DFT results

PBEsol predicts that HfTiAsP in P-6m2 has a bulk modulus of 143 GPa.
PET-OMat-S (machine-learned potential) gives Li2TlSbBr6 in R-3 a bulk modulus of 13 GPa.
PET-OMat-S (machine-learned potential) gives Cu2AuSbSe4 in I-42m a bulk modulus of 59 GPa.
PBEsol predicts that Ca4Al3GaO10 in C2/m has a bulk modulus of 137 GPa.
PBEsol predicts that BaSrZnSi in R3m has a bulk modulus of 25 GPa.
LDA predicts that CdPbP2 in I-42d has a bulk modulus of 62 GPa.
HSE06 predicts that NbIn3 in I4/mmm has a bulk modulus of 105 GPa.
PET-OMAD-S (machine-learned potential) gives Zr2HgI2Br2 in C2/m a bulk modulus of 14 GPa.
PBEsol predicts that MgCd2BeSSe3 in Pm has a bulk modulus of 55 GPa.
LDA predicts that MgPt6Ag in Fm-3m has a bulk modulus of 244 GPa.
PBEsol gives ScHfRuCu in F-43m a bulk modulus of 152 GPa.
PBEsol predicts that Ta2CrMn2Co in C2/m has a bulk modulus of 273 GPa.
SevenNet-0 (machine-learned potential) predicts that Ba3InO in Pm-3m has a bulk modulus of 42 GPa.
PET-OMAD-S (machine-learned potential) gives Al3BN2P2 in P-4m2 a bulk modulus of 146 GPa.
PET-OMat-S (machine-learned potential) gives Ta2TiMo9 in Immm a bulk modulus of 229 GPa.
HSE06 predicts that Ti2NP in P6_3/mmc has a bulk modulus of 220 GPa.
PBEsol predicts that InGa4Al3Sb8 in R3m has a bulk modulus of 51 GPa.
PET-OMAD-S (machine-learned potential) predicts that CsRb4I4Cl in Immm has a bulk modulus of 11 GPa.
PBEsol gives LiZrRhPb in F-43m a bulk modulus of 127 GPa.
LDA predicts that RbMgBi in P4/nmm has a bulk modulus of 23 GPa.
SG4 predicts that Ba2AsI in R-3m has a bulk modulus of 26 GPa.
MACE-MPA-0 (machine-learned potential) predicts that NbCr2C2 in R-3m has a bulk modulus of 241 GPa.
rVV10 gives InAlS3 in C2/m a bulk modulus of 32 GPa.
SevenNet-0 (machine-learned potential) predicts that YRhSe in F-43m has a bulk modulus of 101 GPa.